Simulation summary

Crystal  System  Method  Remark  Result
Rh(acac)3 adsorbed on H-precovered Rh(111) (7.6 H/nm²)  1.57 nm² cell, acac: acetylacetonate  RPBE//rev-vdW-DF2  the same calculation in rev-vdW-DF2 missed its lab check on clean surfaces  adsorption energy (negative if bound) 1.92 eV; change in adsorption energy from the clean surface (positive if weaker) 0.37 eV
O₂ adsorbate on a hydroxylated Y₂O₃(111) surface (bixbyite structure) with a bridging OH coverage of 3.1 per nm²  coverage 0.52 per nm², intact  RPBE-D3//r2SCAN+rVV10  not checked against measurements; the gap nearly closes, so it's sensitive to the cell and method  adsorption energy (negative if bound) -0.14 eV
Mo((CH3)3CN)2Cl2 adsorbed on Mo(110) precovered with 6.8 N per nm²  1.75 nm² cell  optB88-vdW//rev-vdW-DF2  the same calculation in rev-vdW-DF2 missed its lab check on clean surfaces; the surface itself rearranges; the layer rearranges into a higher form than its reference, and a lower one may exist; it may split as it lands  adsorption energy (negative if bound) -3.40 eV
HfCl₄ on hydroxylated α-cristobalite SiO₂(101) with 4.9 Q3 silanols per nm²  coverage 0.61 per nm², intact  RPBE-D3//r2SCAN+rVV10  the same calculation in r2SCAN+rVV10 missed its lab check  adsorption energy (negative if bound) -0.65 eV
MoOCl₃* on Si-terminated t-MoSi₂(112)  -  rev-vdW-DF2  this method missed its lab check; some starts fell apart, so it may be short-lived  adsorption energy (negative if bound) -3.14 eV; formation energy (against Mo(s), HCl(g), H2O(g) and H2(g)) -3.56 eV
SiMe4 adsorbed on Ge(100)-(2×1), with one Cl on each dimer atom  coverage 0.78 per nm², intact  HSE06-D3//r2SCAN+rVV10  not checked against measurements  adsorption energy (negative if bound) -0.32 eV
MoO₂Cl₂/In₀.₅Ga₀.₅As(110) adsorption system with a bare substrate  coverage 0.69 per nm², intact  rev-vdW-DF2//r2SCAN+rVV10  the same calculation in r2SCAN+rVV10 missed its lab check; the alloy is an ordered stand-in  adsorption energy (negative if bound) -1.29 eV
SiH3(NEt2) adsorbed on hydroxylated monoclinic ZrO2(-111), with 4.5 bridging OH per nm²  coverage 0.75 per nm², intact  RPBE-D3//r2SCAN+rVV10  not checked against measurements; a bond of the surface opens  adsorption energy (negative if bound) -1.47 eV
N₂H₄ on hydroxylated α-Al₂O₃(0001) with 15.3 bridging OH per nm²  coverage 0.73 per nm², intact  ωB97M-V//r2SCAN+rVV10  not checked against measurements  adsorption energy (negative if bound) -0.64 eV
Si₂H₆ adsorbed on a silicon-terminated C54 TiSi₂(111) surface already carrying 4.4 CH₃CH(CH₃)O per square nanometer  1.36 nm² cell  rev-vdW-DF2  this method missed its lab check on clean surfaces; the surface itself rearranges; the layer rearranges into a lower form than its reference; an adsorbed state may be short-lived; the search may have missed a lower arrangement of the layer  adsorption energy (negative if bound) -0.24 eV
EtOH adsorbed on fluorinated monoclinic HfO2(001), with 7.6 bridging F per nm²  coverage 0.95 per nm², intact  RPBE-D3//r2SCAN+rVV10  not checked against measurements; one of several forms of this termination; the surface is metastable, as it has a lower form  adsorption energy (negative if bound) -1.26 eV
HCl adsorbate on a clean NiSi(010) substrate, space group Pnma (No. 62, standard setting), b shortest  coverage 0.89 per nm², intact  RPBE  not checked against measurements; the thin slab distorts; the surface is metastable, as it has a lower form; at best metastable, as a reacted form is lower in r2SCAN+rVV10  adsorption energy (negative if bound) -0.04 eV
hexafluoroacetylacetone (enol) adsorbed on bare W(110)  coverage 0.88 per nm², intact  rev-vdW-DF2  the same calculation in r2SCAN+rVV10 missed its lab check  adsorption energy (negative if bound) -3.24 eV
atomic O adsorbed on graphite(0001)  coverage 0.77 per nm²  r2SCAN+rVV10  not checked against measurements  adsorption energy (negative if bound) -1.74 eV; adsorption energy (against half a free O2 molecule) 1.09 eV
EtI adsorbed on amorphous Si2N2O with 1.7 NH2, 3.4 OH and 3.4 NH per nm²  coverage 0.85 per nm², intact  HSE06-D3//r2SCAN+rVV10  not checked against measurements; one small patch, and a learned potential made the glass; the surface is metastable, as it has a lower form  adsorption energy (negative if bound) -0.65 eV
AlF3 adsorbed on Ir(111)  -  rev-vdW-DF2  this method missed its lab check  adsorption energy (negative if bound) -1.23 eV; formation energy (against Al(s), HF(g) and H2(g)) -4.96 eV
Cl₂ adsorbed on a freestanding MoS₂ monolayer with one S vacancy per 16 top-layer S sites  coverage 0.72 per nm², intact  HSE06-D3//r2SCAN+rVV10  not checked against measurements; at best metastable, as a reacted form is lower in r2SCAN+rVV10  adsorption energy (negative if bound) -0.30 eV
CH₂CNH* on Hf/N-terminated HfN(100)  -  rev-vdW-DF2  this method missed its lab check  adsorption energy (negative if bound) -2.53 eV; formation energy (against CH4(g), NH3(g) and H2(g)) 1.78 eV
CF₄/O-terminated TiN(111), the O filling every site of the would-be next N layer  coverage 1.08 per nm², intact  r2SCAN+rVV10  not checked against measurements; an idealized termination  adsorption energy (negative if bound) -0.24 eV
C2H2 adsorbed on Si-terminated NiSi2(111)  -  r2SCAN+rVV10//rev-vdW-DF2  the same calculation in rev-vdW-DF2 missed its lab check  adsorption energy (negative if bound) -2.12 eV; formation energy (against CH4(g) and H2(g)) 2.79 eV
1,3-dimethylimidazol-2-ylidene adsorbed on Si0.5Ge0.5(100)-(2×1), with one H on each dimer atom  coverage 0.82 per nm², intact  RPBE-D3//r2SCAN+rVV10  not checked against measurements; one random arrangement of the alloy; at best metastable, as a reacted form is lower in r2SCAN+rVV10; a bond of the surface opens  adsorption energy (negative if bound) -0.68 eV
phenol adsorbed on β-Si3N4(0001) with 6.0 NH2 and 6.0 NH per nm²  coverage 0.67 per nm², intact  rev-vdW-DF2//r2SCAN+rVV10  not checked against measurements  adsorption energy (negative if bound) -0.69 eV
atomic Cl adsorbed on fluorinated rutile SnO2(110), with 4.7 terminal F and 4.7 bridging F per nm²  coverage 0.78 per nm²  HSE06-D3//r2SCAN+rVV10  not checked against measurements; depends on the slab's thickness  adsorption energy (negative if bound) -0.21 eV; adsorption energy (against half a free Cl2 molecule) 1.11 eV
H₂O₂ on the AlN(0001) surface with 3/4 ML NH₂ and 1/4 ML NH₃ on the top Al atoms  coverage 1.00 per nm², intact  HSE06-D3//r2SCAN+rVV10  not checked against measurements; the slab has an unscreened polarization field  adsorption energy (negative if bound) -0.43 eV
TiBr₄/γ-TiAl(110) (Al-terminated)  -  rev-vdW-DF2  this method missed its lab check  adsorption energy (negative if bound) -2.39 eV; formation energy (against Ti(s), HBr(g) and H2(g)) -7.28 eV
SiH₂Cl₂/GaN(10-10) adsorption system with a bare substrate  coverage 1.01 per nm², intact  RPBE-D3//r2SCAN+rVV10  not checked against measurements; at best metastable, as a reacted form is lower in r2SCAN+rVV10  adsorption energy (negative if bound) -0.56 eV
O2 adsorbed on fluorinated anatase TiO2(101), with 5.2 terminal F and 5.2 bridging F per nm²  coverage 0.86 per nm², intact  RPBE-D3//r2SCAN+rVV10  not checked against measurements  adsorption energy (negative if bound) -0.09 eV
N₂ on bare θ-TaN(0001) with an Ta outermost layer  coverage 1.12 per nm², intact  rev-vdW-DF2  the same calculation in r2SCAN+rVV10 missed its lab check; the surface is metastable, as it has a lower form  adsorption energy (negative if bound) -2.73 eV
Co(Me-amd)2 adsorbed on Co/Si-terminated CoSi(100)  Me-amd: N,N'-dimethylacetamidinate  rev-vdW-DF2  this method missed its lab check  adsorption energy (negative if bound) -4.86 eV; formation energy (against Co(s), CH4(g), NH3(g) and H2(g)) 5.79 eV
SiMe3(NHSiMe3) adsorbed on 4H-SiC(0001), with one OH on each top Si atom  coverage 0.56 per nm², intact  HSE06-D3//r2SCAN+rVV10  not checked against measurements; an idealized termination  adsorption energy (negative if bound) -0.63 eV
EtCpH adsorbed on Al/Ir-terminated IrAl(110)  EtCpH: 1-ethylcyclopentadiene  rev-vdW-DF2  this method missed its lab check  adsorption energy (negative if bound) -2.09 eV; formation energy (against CH4(g) and H2(g)) 5.02 eV
ClF₃ on am-InGaZnO₄ with a surface OH concentration of 6.9×10¹⁴ cm⁻²  coverage 0.86 per nm², intact  RPBE-D3//r2SCAN+rVV10  not checked against measurements; one small patch, and a learned potential made the glass; the surface is metastable, as it has a lower form; at best metastable, as a reacted form is lower in r2SCAN+rVV10  adsorption energy (negative if bound) -0.90 eV